We ran r²SCAN ΔSCF on r²SCAN+rVV10 geometries on a surface Ru atom (bonded to H and 9 Ru; 1.2 Å below the adsorbate-free surface's top heavy atom) beside the adsorbed product of the step SiMe3(NMe2) → SiMe3* + NMe2* on Ru(0001)-p(2×2)-O (θ = 1/4, hcp sites) (adsorption density 0.99 nm⁻²) (remark: its lab check passed, but had no case like this; the product may have lower forms) and found that its EB(Ru 3d5/2) (EF = 0, calibrated to one experimental line) is 279.56 eV, its EB(Ru 3d5/2) − EB(substrate Ru 3d5/2) is -0.44 eV, its Ru 3d5/2 BE shift from the substrate line (initial-state part only) is -0.40 eV and its final-state contribution to the Ru 3d5/2 core-level shift relative to the substrate peak is -0.04 eV.

When a surface Ru atom (bonded to 6 Al and 4 Ru, and to 3 C of the adsorbate; 0.3 Å above the adsorbate-free surface's top heavy atom) beside reacted thiophene (rearranged) on bare RuAl(110) (coverage 1.00 per nm²) is calculated with r²SCAN ΔSCF on r²SCAN+rVV10 geometries (remark: its lab check passed, but had no case like this; its calibration, in a metal, may not carry over; other products may be lower), the EB(Ru 3d5/2) (EF = 0, calibrated to one experimental line) is 279.23 eV.